Computed values

[PBEsol on HSE06 geometries] SiO2 on Si3N4 (model 2), model's 14 N atoms bonded to two Si and one H in the amorphous Si3N4 in a stack (remark: atoms' shifts narrowly missed their lab check; one small model of the interface): average initial-state nitrogen 1s core-level binding energy shift with respect to the mean line position within the amorphous Si3N4 = -0.17 eV, lower end of the range of initial-state N 1s binding energy shifts from the average line inside the amorphous Si3N4 = -0.85 eV, maximum initial-state N 1s core-level shift relative to the mean line inside the amorphous Si3N4 = 0.37 eV
[PBEsol on r2SCAN geometries] amorphous HfO2 film with TiN(001) top and bottom electrodes, model's 12 N atoms bonded to five Ti in the electrode in a stack (remark: atoms' shifts narrowly missed their lab check; one small model of the interface; the stack has a lower, rebuilt form): initial-state ⟨ΔEB⟩ of N 1s referenced to the mean line inside the electrode = -0.33 eV, minimum initial-state ΔEB(N 1s) relative to the mean EB inside the electrode = -0.44 eV, maximum initial-state N 1s core-level shift relative to the mean line inside the electrode = -0.18 eV